First-principles data

HCOOH* decomposition to COOH* + H* over Mo(110) in the presence of coadsorbed ethylcyclopentadienyl (EtCp) at 2.3 nm⁻², periodic surface cell of 1.75 square nanometres
functional: harmonic transition-state theory on optB88-vdW//rev-vdW-DF2
remark: the same calculation in rev-vdW-DF2 missed its lab check on clean surfaces' barriers; the barrier may be far too high, as the path may not begin at the reactant's lowest pose; any barrier to entering the layer is left out
log10 of the probability of reaction per impinging gas molecule at 300 °C, provided the layer does not block it: 0.0

reaction Ru(CH2CHCH2)2(cod)* → Ru(CH2CHCH2)(CH2CCH2)(cod)* + H* on Ru(0001) precovered with 7.5 CO per nm², 1.59 nm² cell, cod: 1,5-cyclooctadiene
functional: harmonic transition-state theory on rev-vdW-DF2
remark: this method missed its lab check on clean surfaces' barriers; any barrier to entering the layer is left out; may be too fast, as any rise to the separated fragments isn't counted
log10 of the probability of reaction per impinging gas molecule at 300 °C, provided the layer does not block it: 0.0

dissociation of adsorbed HI into adsorbed H and I on Rh(111) with 3.0 preadsorbed PF3 per nm², periodic surface cell of 1.01 square nanometres
functional: harmonic transition-state theory on r²SCAN+rVV10//rev-vdW-DF2
remark: the same calculation in rev-vdW-DF2 missed its lab check on clean surfaces' barriers; any barrier to entering the layer is left out; the saddle is mainly another motion than the bond's breaking; the slab's lower magnetic state isn't used
log10 of the probability of reaction per impinging gas molecule at 300 °C, provided the layer does not block it: 0.0

reaction Ir(cod)(Cp)* → Ir(cyclo[CCH2CH2CHCHCH2CH2CH])(Cp)* + H* on Ir(211) precovered with 7.7 O per nm², 1.82 nm² cell, cod: 1,5-cyclooctadiene
functional: harmonic transition-state theory on r²SCAN+rVV10//rev-vdW-DF2
remark: the same calculation in rev-vdW-DF2 missed its lab check on clean surfaces' barriers; the barrier may be too high, as the path starts above the reactants' lowest state; the barrier may be too low, as DFT didn't follow the whole path; any barrier to entering the layer is left out; DFT didn't follow the whole path; may be too fast, as any rise to the separated fragments isn't counted
log10 of the probability of reaction per impinging gas molecule at 300 °C, provided the layer does not block it: 0.0